{"compound": "KGaH4", "space_group": "Pnma", "system": "mobile electrons", "method": "HSE06 + spin-orbit coupling", "Seebeck coefficient at 300 K (doping 1e+18 per cm³) [μV/K]": -635, "Seebeck coefficient at 300 K (doping 1e+19 per cm³) [μV/K]": -438, "Seebeck coefficient at 300 K (doping 1e+20 per cm³) [μV/K]": -249, "Seebeck coefficient at 300 K (doping 1e+21 per cm³) [μV/K]": -91}
{"compound": "In3GaO6", "space_group": "Ia-3", "system": "holes", "method": "HSE06 + spin-orbit coupling", "highest power factor over relaxation time (300 K) [×10¹⁰ W/(m K² s)]": 18, "highest power factor over relaxation time (600 K) [×10¹⁰ W/(m K² s)]": 20, "highest power factor over relaxation time (900 K) [×10¹⁰ W/(m K² s)]": 19}
{"compound": "Zn2SeS", "space_group": "P-4m2", "method": "r²SCAN", "remark": "without LO-TO splitting", "highest zone-center phonon [cm-1]": 286}
{"compound": "sulvanite-type Cu3VTe4", "method": "r²SCAN+rVV10 and r²SCAN", "largest longitudinal e [C/m²]": 0.16, "largest longitudinal d [pC/N]": 3.4, "largest shear d [pC/N]": 5.9, "size of hydrostatic d [pC/N]": 0.0, "largest longitudinal g [mV m/N]": 33.6, "largest thickness coupling k2 [%]": 0.4}